- a-Ga-Zn-O (cation ratio Ga:Zn = 1:2), H atom (of a hydroxyl; nearest O at 0.970 and 2.29 Å; its O has Zn at 2.00 Å (which has 4 O), Zn at 2.06 Å (4 O), Zn at 2.08 Å (4 O)) at interstitial H (charge -1; as a hydroxyl; nearest metals Zn at 2.4 Å, Ga at 2.5 Å, Zn at 2.5 Å, Zn at 2.5 Å and Ga at 3.0 Å): HSE06 on r2SCAN geometries (remark: such values missed their lab check, which had only other elements; a learned potential made the glass; metals trap two of the electrons, and in HSE06 such forms are almost never as stable as charge +1) quadrupolar coupling C_Q(²H) 0.288 MHz, electric field gradient asymmetry parameter 0.04
- O-doped wurtzite Al$_{0.75}$Sc$_{0.25}$N with O on 6.25% of anion sites and charge-compensating vacancies on 2.08% of cation sites, film orientation (0001), +1% biaxial strain, Al$_{35}$Sc$_{12}$N$_{45}$O$_{3}$ simulation cell, one quasi-random structure: r2SCAN+rVV10 (remark: this method missed its lab check) electromechanical coupling coefficient k_t² 18.0 %
- rutile SnO$_{2}$ [P4$_{2}$/mnm], F in an interstitial position (F$_{i}$), under the most favourable growth conditions for the dopant, Δμ_F = -2.43 eV relative to the elemental phase: r2SCAN with HSE06 band edges (remark: a lower state may be missing; the guest may have taken a host atom's site; not checked against measurements) E$_{form}$ at the VBM (q = +1) 1.52 eV, ΔH$_{f}$ (E$_{F}$ = E$_{VBM}$ + E$_{g}$/2) 2.94 eV
- free-standing (100) slab of antipolar orthorhombic (Pbca) ZrO$_{2}$ with 6 cation layers, indices referred to a 10.1 × 5.3 × 5.1 Å cell, 1 O adsorbed as peroxide per 27 Å² surface cell on each side: one-shot HSE06 on r2SCAN+rVV10 orbitals and geometries (remark: this method missed its lab check; the k-mesh can miss a band edge) ionisation energy from the bulk band edge (mean of both faces) 8.57 eV
- hydroxylated monoclinic HfO2(-111), with 2.3 terminal OH and 2.3 bridging OH per nm², reaction O-H* + Hf(OiPr)4 → O-Hf(OiPr)3* + iPrOH (first ligand exchange), 1.31 nm² cell: RPBE//r2SCAN+rVV10 (remark: r2SCAN+rVV10 missed its lab check on barriers) energy barrier measured from the adsorbed state 0.62 eV, transition-state energy relative to the separated reactants 0.43 eV, reverse activation barrier measured from the adsorbed final state 0.08 eV, energetic span δE, max(E$_{j}$ − E$_{i}$) with state j after state i, desorption included 0.62 eV
- SrRh2Ge2 [I4/mmm], r2SCAN structure: hybrid DFT (HSE06) ρ₀λ product along a (constant mean free path approximation) 26.8 ×10⁻¹⁶ Ω m², c-axis ρ₀λ figure of merit in the constant-mean-free-path approximation 16.5 ×10⁻¹⁶ Ω m², product of bulk resistivity and electron mean free path ρ$_{0λ}$ (constant λ, conductivity averaged over directions) 22.2 ×10⁻¹⁶ Ω m²
- F at the Σ13 (510)[001] symmetric tilt grain boundary in bcc Mo, solute concentration at the boundary of 1 atom/0.76 nm²: DFT (PBEsol) (remark: only its sign in r2SCAN was checked against measurements) free-surface minus interface segregation energy per solute atom (Rice-Wang, negative = embrittling), with the most stable site on either fracture surface -2.88 eV
- the aqueous cleavage of the Si-N bond of Si(NH2)3-N(SiH3)2 (a cluster model of silicon nitride) by two HF, 3 further explicit waters, etchant at 1 mol/L, its parts already together, associative path: B3LYP-D4/C-PCM (remark: this method missed its lab check; probably overstates the barrier, as another protonated group would leave first; another path, with a much lower barrier, may be taken instead; ωB97M-V's Si-N barriers are far below those from measured etch rates) Gibbs free energy rise ΔG (25 °C, between the two barrier-defining points of ωB97M-V) 73.4 kJ mol⁻¹
- cubic Y2O3 [Ia-3], C on O's site, with the pure elements as reservoirs: hybrid DFT (HSE06) (remark: not checked against measurements) ΔH$_{f}$ (E$_{F}$ = E$_{VBM}$ + E$_{g}$/2) 8.70 eV, most stable charge state with the Fermi level at midgap 2 e, E$_{form}$ at the VBM (q = +4) -2.22 eV, E$_{form}$ at the VBM (q = +2) 3.04 eV, E$_{form}$ at the VBM (q = 0) 9.27 eV, E$_{form}$ at the VBM (q = -1) 12.71 eV
- the gas-phase reaction MoF5(OEt) → MoF5 + OEt: PBE0-D3(BJ) d(Mo-O) to the leaving ligand in the reactant 1.793 Å, total Wiberg-Mayer bond order to the leaving ligand 1.17, relaxed bond stiffness (inverse compliance) of the bond being cleaved 497 N/m, atoms-in-molecules (AIM) charge on the leaving ligand in the reactant -0.28 e, unrelaxed electronic dissociation energy 385 kJ mol⁻¹
- bond scission of adsorbed SiI$_{2}$ that gives SiI* and I* on copper (111): harmonic transition-state theory on RPBE//rev-vdW-DF2 (remark: no saddle was found on the path) log10 k$_{f}$(200 °C) in s⁻¹ 13.0, log10 k$_{f}$(300 °C) in s⁻¹ 13.1, log10 k$_{f}$(400 °C) in s⁻¹ 13.1, log10 k$_{b}$ (s⁻¹ per site, unit coverages) at 300 °C 9.3, log10 of the reaction probability per gas-surface collision at 300 °C 0.0
- nitrogen substituting for oxygen in amorphous indium gallium zinc oxide (In:Ga:Zn = 2:2:1), parent site O, CN = 3: Ga (1.83 Å), Zn (1.99 Å), In (2.18 Å): HISS (remark: a learned potential made the glass; not checked against measurements, and a related check on crystals missed; one site in one model) (1+/1-) defect level below the bottom of the conduction band 1.18 eV, (1+/1-) defect level above the top of the valence band 2.15 eV
- amorphous Al2O3 with 7.2 OH per nm², etch step *Al + *OH + HF(g) + HF(g) → *Al-F + HF(g) + H2O(g) (HF turning OH into H2O, with a second HF as the proton's relay), 1.11 nm² cell: ωB97M-V//r2SCAN+rVV10 (remark: not checked against measurements; one patch of a glass that a learned potential made; other bonds change too; the surface is metastable, as it has a lower form) coadsorption energy of the two molecules before reaction (negative = bound) -1.50 eV
- Si(100)-2×1:H, with a single H on every dimer atom, reaction Si-H* + Ru(tmm)(CO)3 → Si-Ru(CO)3(tmm·H)* (Ru(tmm)(CO)3 = tricarbonyl(trimethylenemethane)ruthenium), surface cell area 1.18 nm², p = 10 Pa: transition-state theory on HSE06-D3(BJ)//r2SCAN+rVV10 (remark: r2SCAN+rVV10 missed its lab check on sticking probabilities; from a constrained structure, not a true saddle; the product can fall back, so it assumes a further step that takes 1 s; with estimated vibrations) lg(r$_{net}$ / s⁻¹) per site, competing pathways excluded, T = 150 °C -12.5, lg(r$_{net}$ / s⁻¹) per site, competing pathways excluded, T = 250 °C -9.9, lg(r$_{net}$ / s⁻¹) per site, competing pathways excluded, T = 350 °C -8.3, lg(r$_{net}$ / s⁻¹) per site, competing pathways excluded, T = 450 °C -8.2
- amorphous SiO$_{2}$ surface at a coverage of 4.1 OH per nm², N atom (in C4H12N2Zr; bonded to 2 C and Zr; one of 2 alike) of the adsorbed product of the step O-H* + O-Zr(NMe2)3* → (O)2Zr(NMe2)2* + HNMe2 (earlier: Zr(NMe2)4 binds at O-H and loses NMe2 as HNMe2), θ = 0.69 nm⁻²: HSE06 ΔSCF on r2SCAN+rVV10 geometries (remark: its lab check passed, but had no case like this; one small patch, and a learned potential made the glass; the surface is metastable, as it has a lower form; the product may have lower forms) N 1s BE (vs. E$_{vac}$ of the adsorbate-free surface, one-point calibration to experiment) 403.50 eV
- pristine TiN(100), reaction [C6H18NSi2]* + MoO2Cl2 → Cl* + [C6H18NSi2]MoO2Cl* at a full inhibitor layer of hexamethyldisilazane (bound by SiMe3(NHSiMe3) → Si2C6H18N* + ½ H2; 1.7 per nm²), cell footprint 1.78 nm²: optB88-vdW//r2SCAN+rVV10 (remark: not checked against measurements; its electronic state is in doubt) ΔE$_{r}$ for non-interacting reactants going to non-interacting products -0.14 eV
- a Ga dangling bond (backed by three N) with Si in place of the Ga near the interface of SiO2 on the polar faces of GaN, 0.7 Å into the GaN from interface 1, the Ga face, (0001), of GaN against SiO2: hybrid DFT (HSE06) (remark: one site in one model; this method missed its lab check) isotropic part of the 29Si hyperfine tensor at the atom with the largest spin, charge state +1 -860.0 MHz
- amorphous In2O3, O atom (neighbours In at 2.20 Å (which has 5 O), In at 2.21 Å (4 O), In at 2.24 Å (5 O), In at 2.27 Å (5 O); 2.66 Å from the defect) at an O vacancy (charge +1; the missing O was bonded to 4 In; nearest metals In at 2.0 Å, In at 2.3 Å, In at 2.4 Å, In at 2.8 Å and In at 4.0 Å): HSE06 on r2SCAN geometries (remark: not checked against measurements; a learned potential made the glass; it may ionize in a larger cell; this form is never the stable one in HSE06) ¹⁷O a$_{iso}$ -77.1 MHz, ¹⁷O hyperfine principal value (smallest in magnitude) -67.6 MHz, ¹⁷O hyperfine tensor eigenvalue of second-largest magnitude -67.9 MHz, ¹⁷O hyperfine principal value (largest in magnitude) -96.0 MHz
- AgSbTe$_{2}$ [P4/mmm], r2SCAN-relaxed structure: PBEsol + Boltzmann transport with a constant mean free path (remark: the same calculation in r2SCAN missed its lab check; without dispersion, so weakly bound layers or chains may lie too far apart; the lattice has imaginary phonons at 295 K in one or more functionals; the mean Hall coefficient's sign depends on the scattering that is assumed; may not be converged) weak-field ordinary Hall coefficient at 295 K with the magnetic field along the a axis 2.53 ×10⁻¹⁰ m³/C, ordinary part of the weak-field Hall coefficient at 295 K for H//c (R$_{H}$ < 0 if electron-like) 0.497 ×10⁻¹⁰ m³/C, low-field ordinary Hall constant at 295 K, averaged over field directions (positive if hole-like) 1.85 ×10⁻¹⁰ m³/C
- breakup of the free negative ion RhS$_{2}$⁻ into RhS⁻ and S fragments: ωB97M-V//ωB97X-D3(BJ) (remark: not checked against measurements; a ground state's spin is unsure; spin-contaminated; lacks the spin-orbit correction) reaction energy for dissociation at 0 K 4.20 eV
- polar orthorhombic (Pca21) ZrO2 with Al on 6.25% of the cation sites, Ge on 3.12% of the cation sites and compensating vacancies on 1.56% of the O sites, stress-free, one quasi-random Zr29Al2GeO63 cell: DFT-LDA (remark: not checked against measurements; the polar phase is strongly distorted) tr(ε$_{∞}$)/3 5.34
- Si-terminated (0001) surface of 4H-SiC with one hydrogen atom adsorbed on each terminal Si, surface Si atom (bonded to 3 C, and to O of the adsorbate; level with the adsorbate-free surface's top heavy atom; one of 2 alike) beside reacted O2 (split into 2 × OH (with H from the slab, on Si)), θ = 1.02 nm⁻²: r2SCAN+rVV10 (remark: other products may be lower) d$_{min}$(Si–C) 1.87 Å, maximum Si–C bond length 1.88 Å, surface–adsorbate Si–O bond length 1.64 Å
- Ni–ring bond cleavage in adsorbed Ni(cyclo[C(CHCH$_{3}$)CHCHCHCH]) on Ni(111), giving Ni* and cyclo[C(CHCH$_{3}$)CHCHCHCH]*: harmonic transition-state theory on RPBE//rev-vdW-DF2 log10 k$_{f}$(200 °C) in s⁻¹ 8.2, log10 k$_{f}$(300 °C) in s⁻¹ 8.9, log10 k$_{f}$(400 °C) in s⁻¹ 9.4, log10 k$_{b}$ (s⁻¹ per site, unit coverages) at 300 °C 8.9
- 6R-CaSi$_{2}$ [R-3m], r2SCAN-relaxed structure: HSE06 + Boltzmann transport with a constant mean free path (remark: the same calculation in r2SCAN missed its lab check; so anisotropic that a polycrystal's value can lie far from the mean) weak-field ordinary Hall coefficient at 295 K with the magnetic field along the a axis 11.4 ×10⁻¹⁰ m³/C, ordinary part of the weak-field Hall coefficient at 295 K for H//c (R$_{H}$ < 0 if electron-like) -23.0 ×10⁻¹⁰ m³/C, low-field ordinary Hall constant at 295 K, averaged over field directions (positive if hole-like) -0.031 ×10⁻¹⁰ m³/C